First-principles data

We ran the RPA on formation and cohesion (on r2SCAN's orbitals) on B11 TiAu (remark: from hcp Ti) and found that its formation energy E_f at the RPA level is -0.44 eV/atom.
When Sc3RhC4 [C2/m, monoclinic] is calculated with the RPA on formation and cohesion (on r2SCAN's orbitals), the formation energy E_f at the RPA level is -0.60 eV/atom and the atomisation energy per atom within the random phase approximation (RPA) is 6.33 eV/atom.
We ran the RPA on formation and cohesion (on r2SCAN's orbitals) on damiaoite (PtIn2) (remark: from fcc In) and found that its formation energy E_f at the RPA level is -0.545 eV/atom.
We ran the RPA on formation and cohesion (on r2SCAN's orbitals) on inverse Heusler Mn2CoSi [F-43m, cubic] (remark: from α-Mn and ferromagnetic hcp Co) and found that its formation energy E_f at the RPA level is -0.27 eV/atom.